DFT results

Compound; Space group; System; Functional; Remark; Result
InGaZnO4 (indium gallium zinc oxide); No. 10; oxygen–indium divacancy (VO–VIn), Ga and Zn ordered in rows, charge 0, spin 1/2, on the In site with 6 O at a mean 2.19 Å and the O site with 3 In and 1 Zn at a mean 2.12 Å, about Cs symmetry, nucleus: Ga with 5 O at 1.86 to 2.22 Å, 4.61 Å from the atom with the most spin, mean of 2 alike; HSE06; -; "CQ(⁶⁹Ga) -9.98 MHz; electric field gradient asymmetry parameter 0.25; Voronoi atomic spin population ρ 0.000 electrons"
α-cristobalite SiO2(101) with a surface NH2 density of 4.9 nm⁻²; -; reaction N-H* + AlMe3 → N-AlMe2* + CH4 (first ligand exchange), 1.63 nm² surface cell; r2SCAN+rVV10; "this method missed its lab check on barriers; the surface is metastable, as it has a lower form"; "Ea (from the adsorbed state) 1.19 eV; E(TS) − E(separated reactants) -0.37 eV; reverse activation energy relative to the adsorbed products 1.39 eV"